DFT results

hydroxylated (0001) surface of α-Al2O3, carrying 15.3 bridging OH per nm², with 0.7 HF per nm² adsorbed, reaction HF(g) → HF(surface, split or whole), in-plane supercell area: 1.37 nm2 by r2SCAN+rVV10 (remark: not checked against measurements; a rebuilt layer, which a real surface needn't reach) → avg. reaction energy, zero to current coverage -1.37 eV
initially bare Ni(111), after adsorbing 19.2 Cl per nm², reaction Cl(g) → Cl(surface), 0.62 nm² cell by rev-vdW-DF2//r2SCAN+rVV10 (remark: r2SCAN+rVV10 missed its lab check; a lower structure may exist; a rebuilt layer, which a real surface needn't reach; its electronic state is in doubt) → avg. reaction energy, zero to current coverage -2.55 eV